We ran rev-vdW-DF2 on the band of the P-H stretch of PH2 bonded to Si (2 modes per cell) at the reacting site after the step PH3(g) → PH2* + H* (at the two atoms of one dimer (bare Si and bare C)) on Si(001)-2×1 surface without adsorbates (2.4 nm² cell) (remark: the product may have lower forms) and found that its harmonic wavenumber (intensity-weighted mean) is 2258 cm-1.
When the band of the symmetric N-H stretch of NH2 bonded to Hf and Si (one mode per cell) at the reacting site after the step N-H* + Hf(NEtMe)4 → N-Hf(NEtMe)3* + HNEtMe on β-Si3N4(0001) with 6.0 NH2 and 6.0 NH per nm² (1.5 nm² cell) is calculated with r²SCAN+rVV10 (remark: such values missed their lab check in r2SCAN+rVV10; the product may have lower forms), the harmonic wavenumber is 3443 cm-1, the anharmonic wavenumber (Morse estimate) is 3285 cm-1 and the harmonic wavenumber with D in place of H is 2491 cm-1.
When the vacancy–Si complex (V$_{In}$–Si$_{In}$) in InP (charge -2, Cs symmetry, local vibrational mode: the 4th highest of 6 found about its light atoms, mostly of atoms other than the defect's Si, in a phonon gap) is calculated with r2SCAN meta-GGA (remark: its lab check passed, but had no case like this; further local modes may be missing), the harmonic wavenumber is 238 cm-1 and the harmonic wavenumber (³⁰Si in place of ²⁸Si at the defect's Si) is 237 cm-1.
We ran PBEsol at r²SCAN's lattice on Mg on Zn's site next to interstitial H in wurtzite ZnO (space group P63mc) (charge +1, Cs symmetry, local vibrational mode: the 3rd highest of 7 found about its light atoms, a bend or wag of H across its bond to O) and found that its harmonic wavenumber is 627 cm-1.
We ran rev-vdW-DF2 on the band of the antisymmetric Si-C stretch of CH3 bonded to Si (mixed with the rock of CH3 bonded to Si; one mode per cell) at the reacting site after the step N-H* + SiMe3(NMe2) → N-SiMe3* + HNMe2 on AlN(10$\bar{1}$0) surface with each top-layer Al capped by one NH$_{2}$ and each top-layer N by one H (0.9 nm² cell) (remark: the product may have lower forms) and found that its harmonic wavenumber is 672 cm-1.
We ran rev-vdW-DF2 on the band of the bend of CH bonded to two C and Hf (the 2nd highest in wavenumber of 6 such; one mode per cell) at the reacting site after the step O-Hf(C5H5)(NMe2)2* → O-HfH(C5H5)(NMe2)* + MeN=CH2 (earlier: HfCp(NMe2)3 binds at O-H and loses NMe2 as HNMe2) on α-cristobalite SiO$_{2}$(101) surface with 4.9 single silanol groups per nm² (1.6 nm² cell) (remark: such values missed their lab check in r2SCAN+rVV10; the product may have lower forms) and found that its harmonic wavenumber is 1237 cm-1.
We ran r2SCAN meta-GGA on the O–C complex (O$_{i}$–C$_{i}$) in 4H-SiC (4H polytype, charge +2, Cs symmetry, local vibrational mode: the 3rd highest of 6 found about its light atoms) (remark: further local modes may be missing) and found that its harmonic wavenumber is 1052 cm-1, its harmonic wavenumber (¹³C in place of ¹²C at the defect's C) is 1049 cm-1 and its harmonic wavenumber (¹⁸O in place of ¹⁶O at the defect's O) is 1012 cm-1.
When the band of the O-H stretch of OH bonded to Hf (one mode per cell) at the reacting site before the step O-H* + WF6 → O-WF5* + HF on ($\bar{1}$11) facet of monoclinic HfO$_{2}$ hydroxylated to 2.3 terminal and 2.3 bridging OH sites per nm² (1.3 nm² cell) is calculated with rev-vdW-DF2 (remark: such values missed their lab check in r2SCAN+rVV10), the harmonic wavenumber is 3684 cm-1.
We ran r2SCAN meta-GGA on Nb on Zr's site next to interstitial H in monoclinic ZrO2 (space group P21/c) (charge -1, C1 symmetry, local vibrational mode: the 2nd highest of 3) and found that its harmonic wavenumber is 1223 cm-1 and its harmonic wavenumber (D in place of the defect's H) is 890 cm-1.
When the band of the antisymmetric deformation of GeH3 bonded to Si (2 modes per cell) at the reacting site after the step GeH4(g) → GeH3* + H* (at the two atoms of one dimer (bare Si and bare Si)) on clean Si0.75Ge0.25(001)-2×1 (2.4 nm² cell) is calculated with rev-vdW-DF2 (remark: the product may have lower forms), the harmonic wavenumber (intensity-weighted mean) is 844 cm-1.
We ran PBEsol at r²SCAN's lattice on a vacancy of O next to interstitial H in HfZrO4 (space group Pc) (polar orthorhombic phase, Hf and Zr in alternate (001) planes, charge -3, at a 3-fold site of O, C1 symmetry, local vibrational mode: the highest of 3) and found that its harmonic wavenumber (96-site cell, one k-point) is 1539 cm-1.
We ran ωB97X-D3(BJ) on gaseous BHCl2⁻ (doublet, anion of: dichloroborane) and found that its harmonic wavenumber (mode 1 of 6 in ascending order) is 238 cm-1, its harmonic wavenumber (mode 2 of 6 in ascending order) is 581 cm-1, its harmonic wavenumber (mode 3 of 6 in ascending order) is 646 cm-1, its harmonic wavenumber (mode 4 of 6 in ascending order) is 733 cm-1, its harmonic wavenumber (mode 5 of 6 in ascending order) is 995 cm-1 and its harmonic wavenumber (mode 6 of 6 in ascending order) is 2530 cm-1.
We ran rev-vdW-DF2 on the band of the Ge-O stretch of O bonded to Ge and Si (mixed with the Si-O stretch of O bonded to Ge and Si; one mode per cell) at the reacting site after the step O-H* + SiMe3(NMe2) → O-SiMe3* + HNMe2 on (2×1)-reconstructed Ge(100) surface with each dimer capped by one OH and one H and all OH on the same side of the row (1.3 nm² cell) (remark: the product may have lower forms) and found that its harmonic wavenumber is 482 cm-1.
When gaseous LaI3⁻ (doublet, anion of: lanthanum triiodide) is calculated with ωB97X-D3(BJ), the harmonic wavenumber (mode 1 of 6 in ascending order) is 22 cm-1, the harmonic wavenumber (mode 2 of 6 in ascending order) is 30 cm-1, the harmonic wavenumber (mode 3 of 6 in ascending order) is 32 cm-1, the harmonic wavenumber (mode 4 of 6 in ascending order) is 127 cm-1, the harmonic wavenumber (mode 5 of 6 in ascending order) is 186 cm-1 and the harmonic wavenumber (mode 6 of 6 in ascending order) is 186 cm-1.
We ran r2SCAN meta-GGA on a B atom occupying a Si lattice site in sinoite (Si$_{2}$N$_{2}$O) (charge -1, C1 symmetry, local vibrational mode: the highest of 3, mostly of atoms other than the defect's B, in a phonon gap) (remark: its lab check passed, but had no case like this) and found that its harmonic wavenumber is 838 cm-1.
We ran ωB97X-D3(BJ) on gaseous CrBr3⁺ (triplet, cation of: chromium tribromide) (remark: a ground state's spin is unsure) and found that its harmonic wavenumber (mode 1 of 6 in ascending order) is 36 cm-1, its harmonic wavenumber (mode 2 of 6 in ascending order) is 53 cm-1, its harmonic wavenumber (mode 3 of 6 in ascending order) is 88 cm-1, its harmonic wavenumber (mode 4 of 6 in ascending order) is 261 cm-1, its harmonic wavenumber (mode 5 of 6 in ascending order) is 414 cm-1 and its harmonic wavenumber (mode 6 of 6 in ascending order) is 473 cm-1.